Calculated properties

| Formula | Space group | Case | observed | Functional | Longitudinal acoustic velocity (polycrystalline average) [km s⁻¹] | Speed of sound (shear waves, polycrystal) [km s⁻¹] | Debye temperature (elastic) [K] |
|---|---|---|---|---|---|---|---|
| LiZnP | F-43m | - | - | CHGNet 0.3.0 (machine-learned potential) | 4.415 | 1.877 | 252.3 |
| NbO2 | Pa-3 | - | NbO2 (low-temperature phase (distorted rutile), I41/a): Debye temperature = 596 K (from elastic constants); NbO2 (tetragonal, I41/a): longitudinal speed of sound = 7.877 km/s (298 K, Hill average from single-crystal constants, ultrasonic pulse), transverse speed of sound = 4.069 km/s (298 K, Hill average from single-crystal constants, ultrasonic pulse) | SevenNet-l3i5 (machine-learned potential) | 7.020 | 3.084 | 463.4 |
| Ga4SbP3 | P-43m | at the lattice parameters of Al4SbP3 | - | GFN1-xTB (tight binding) | 5.523 | 2.663 | 317.6 |
| LaAg | Pm-3m | - | Debye temperature = 125 K (cubic, calorimetric) | PET-OMAD-S (machine-learned potential) | 2.962 | 1.067 | 120.8 |
| VC | Fm-3m | on the lattice of TiC | - | PET-OMat-S (machine-learned potential) | 8.347 | 5.159 | 781.2 |
| HfNF | F-43m | - | - | PET-MAD-S 1.6 (machine-learned potential) | 5.631 | 2.693 | 401.9 |
| Co2AlGa | Fm-3m | at the lattice parameters of Co2MnGa | - | PET-OMat-S (machine-learned potential) | 6.295 | 3.331 | 490.8 |
| diamond cubic Si | - | - | longitudinal speed of sound = 8429 m/s, transverse speed of sound = 5845 m/s, or 5.845 km/s (diamond, 298 K), Debye temperature = 640 K (diamond, 300 K) | DFT (PBE) | 8.686 | 5.228 | 628.7 |
| PbSrRu2O6 | Fm-3m | - | - | MACE-MPA-0 (machine-learned potential) | 5.474 | 2.537 | 363.8 |
| Sc3Zn | Pm-3m | - | - | PET-OMat-S (machine-learned potential) | 4.992 | 2.814 | 335.4 |
| InAlO3 | Pm-3m | on the lattice of YAlO3 | - | SevenNet-l3i5 (machine-learned potential) | 7.050 | 3.732 | 571.0 |
| rocksalt TiN | - | - | longitudinal speed of sound = 9.4 km/s (Brillouin scattering), transverse speed of sound = 5.72 km/s (Brillouin scattering), Debye temperature = 636 K (B1, calorimetric, computed per mole of metal atoms, not per mole of all atoms, low-temperature specific heat) | CHGNet 0.3.0 (machine-learned potential) | 8.080 | 3.707 | 585.6 |